Calculated properties

hafnium oxide [#29], La_Hf–Sc_Hf; r2SCAN (remark: the host may rearrange around La_Hf–Sc_Hf(+2); the host may rearrange around La_Hf(+1); the host may rearrange around Sc_Hf(+1)); pair binding energy (La_Hf⁺¹ + Sc_Hf⁺¹ -> (La_Hf-Sc_Hf)⁺², positive means attraction) 0.53 eV